Simulation summary

With r²SCAN, we obtain for a random mixed crystal of Pd₀.₄₉₂Cu₀.₅₀₈ in Fm3̄m a ΔE_f of -0.08 eV per atom. Calculations on Zr5Te4 in I4/m with r²SCAN yield a ΔE_f of -0.96 eV per atom.